formula & functional & remark & log10 of the first-order rate coefficient at the high-pressure limit, in s⁻¹, at 200 °C & log10 of the first-order rate coefficient at the high-pressure limit, in s⁻¹, at 300 °C & log10 of the first-order rate coefficient at the high-pressure limit, in s⁻¹, at 400 °C \\
\hline
gas-phase reaction ZnCl(OEt) → ZnHCl + MeCHO & transition-state theory on r²SCAN-D4//PBE0-D3(BJ) & not checked against measurements & -1.7 & 0.9 & 2.7 \\
gas-phase reaction Sn(OiPr)2 → Sn(OH)(OiPr) + propene & transition-state theory on CCSD(T)//PBE0-D3(BJ) & not checked against measurements & -14.8 & -9.7 & -6.1 \\
gas-phase reaction SnH3(tBu) → SnH4 + Me2C=CH2 & transition-state theory on PBE0-D3(BJ) & not checked against measurements & -23.1 & -16.7 & -12.1 \\
the gas-phase reaction InCl2(OEt) → InCl2(OH) + C2H4 & transition-state theory on ωB97M-V//PBE0-D3(BJ) & not checked against measurements & -14.7 & -9.7 & -6.2 \\
gas-phase reaction GeH3(NHMe) → GeH2 + MeNH2 & transition-state theory on PBE0-D3(BJ) & not checked against measurements & -10.8 & -6.6 & -3.7 \\
gas-phase reaction Cu(OiPr) → Cu(OH) + propene & transition-state theory on r²SCAN-D4//ωB97M-V & not checked against measurements & -8.4 & -4.5 & -1.7 \\
gas-phase reaction Ti(NMe2)3(OEt) → TiH(NMe2)3 + MeCHO & transition-state theory on CCSD(T)//PBE0-D3(BJ) & not checked against measurements; the saddle lies below the separated products & -12.2 & -7.7 & -4.6 \\
gas-phase reaction HfEt(NMe2)3 → HfH(NMe2)3 + C2H4 & transition-state theory on r²SCAN-D4//PBE0-D3(BJ) & not checked against measurements & -2.9 & -0.2 & 1.8 \\